1. gaseous Ni(CO)2⁺, doublet, cation of: dicarbonylnickel: ωB97X-D3(BJ) Hirshfeld charge on Ni 0.45 e, Hirshfeld partial charge on each coordinated CO 0.28 e, Ni Hirshfeld spin population 0.98, Hirshfeld spin population ρs of each carbonyl 0.01
2. gaseous NiCp(OH)⁻, doublet, anion of: (cyclopentadienyl)(hydroxo)nickel: ωB97X-D3(BJ) Hirshfeld charge on Ni 0.02 e, Hirshfeld partial charge on the cyclopentadienyl (Cp) ligand -0.60 e, total Hirshfeld charge on the hydroxido ligand -0.42 e, Ni Hirshfeld spin population 0.91, Hirshfeld spin population of the cyclopentadienyl (Cp) group 0.04, Hirshfeld fragment spin population ρ_spin of the hydroxo ligand 0.05
3. gaseous NiF2⁺, quartet, cation of: nickel difluoride: ωB97X-D3(BJ) Hirshfeld charge on Ni 1.08 e, charge on each fluorine atom by Hirshfeld partitioning -0.04 e, Ni Hirshfeld spin population 2.10, unpaired spin population on each fluorine from Hirshfeld analysis 0.45
4. gaseous Ni(CO)3(thf)⁻, doublet, in loosely held pieces, anion of: tricarbonyl(tetrahydrofuran)nickel: ωB97X-D3(BJ) Hirshfeld charge on Ni -0.18 e, Ni Hirshfeld spin population 0.09
5. gaseous NiCl2(cod)⁻, doublet, anion of: dichloro(1,5-cyclooctadiene)nickel: ωB97X-D3(BJ) Hirshfeld charge on Ni 0.10 e, charge on each chlorine atom by Hirshfeld partitioning -0.48 e, Hirshfeld charge on the 1,5-cyclooctadiene ligand -0.14 e, Ni Hirshfeld spin population 0.98, unpaired spin population on each chlorine from Hirshfeld analysis 0.01, Hirshfeld spin population on the 1,5-cyclooctadiene ligand -0.01
6. gaseous NiCl2(SMe2)⁻, doublet, anion of: dichloro(dimethyl sulfide)nickel: ωB97X-D3(BJ) Hirshfeld charge on Ni -0.09 e, charge on each chlorine atom by Hirshfeld partitioning -0.48 e, Hirshfeld charge on the dimethyl sulfide ligand 0.06 e, Ni Hirshfeld spin population 0.92, unpaired spin population on each chlorine from Hirshfeld analysis 0.02, Hirshfeld spin population on the dimethyl sulfide ligand 0.03
7. gaseous Ni(CO)2(OH2)⁻, doublet, in loosely held pieces, anion of: aquadicarbonylnickel: ωB97X-D3(BJ) Hirshfeld charge on Ni -0.25 e, Ni Hirshfeld spin population 0.02
8. gaseous Ni(EtCp), name: (ethylcyclopentadienyl)nickel: ωB97X-D3(BJ) Hirshfeld charge on Ni 0.22 e, Hirshfeld charge on the EtCp ligand -0.22 e, Ni Hirshfeld spin population 0.90, Hirshfeld spin population on the ethylcyclopentadienyl ligand 0.10